Simulation summary

Calculations on Pb2SeS (P4/mmm) (1 + 1 superlattice) with r²SCAN+rVV10 yield a shear modulus (Hill average) of 31.65 GPa, a Young's modulus (Hill average) of 80.17 GPa, a Poisson's ratio (Hill average) of 0.267, a longitudinal speed of sound in a polycrystal of 3.549 km/s, a transverse speed of sound in a polycrystal of 2.002 km/s and an elastic Debye temperature of 219.3 K.
Calculations on hafnium vanadium selenide (HfVSe4) (P-3m1, #164) (1 + 1 superlattice) with r²SCAN+D3(BJ) yield a density of states within about 0.4 eV of the Fermi level of 0.397 states/eV per atom, a spin polarisation near the Fermi level of 73.33 % and a largest spin moment on one atom of 1.450 μB.
With rSCAN, we obtain for BaGePdRuSi (C222, #21) (1 + 1 superlattice) a density of states within about 0.4 eV of the Fermi level of 0.347 states/eV per atom.
With HSE06, we obtain for Cd2SeS (P3m1) (2 + 2 superlattice) a volume of 27.3 Å³/atom.
Calculations on K4ZnCdPbSn (Cm) with HSE06 yield a volume of 38.0 Å³/atom.
With PBEsol, we obtain for AlAsPTl (Pmm2, #25) a volume of 24.9 Å³/atom.
Calculations on C6MoSi3VW (P3m1, #156) (1 + 1 superlattice) with OFR2 yield a computed band gap of 0.00 eV.
With HSE06, we obtain for indium gold antimonide (InAu2Sb) (Amm2, #38) (remark: doubtful: it includes the strain energy of another functional's geometry) an energy of formation of -0.10 eV/atom.
With r2SCAN, we obtain for SrMg2Sn2 (I4/mmm) a volume of 28.1 Å³/atom.
With PET-OMat-S (machine-learned potential), we obtain for yttrium cadmium nitride (Y3CdN) (P4/mmm, #123) a shear modulus (Hill average) of 37.69 GPa, a Young's modulus (Hill average) of 94.87 GPa, an elastic constant C11 of 109.7 GPa, an elastic constant C12 of 37.17 GPa, an elastic constant C13 of 49.15 GPa and an elastic constant C33 of 99.43 GPa.
Calculations on PdPtB (P2/m) (2 + 2 superlattice) with MACE-MPA-0 (machine-learned potential) (remark: doubtful: it relaxed to a cell whose proportions differ from the given one's by over 8%) yield an energy of formation of -0.27 eV/atom.
With r²SCAN+SOC, we obtain for BaCa2Zn2Cd2 (R-3m) (remark: doubtful: it includes the strain energy of another functional's geometry) an energy of formation of -0.24 eV/atom.